DFT results

| compound | symmetry | system | method | volume [Å3/atom] |
|---|---|---|---|---|
| oxygen | P4$_{2}$/mnm, #136 | at 3 GPa | r2SCAN+D3(BJ)-ATM | 14 |